When the (221) surface of Sc2Au2Sn (space group P4/mbm) is calculated with r²SCAN, the surface formation energy is 1.23 J/m2.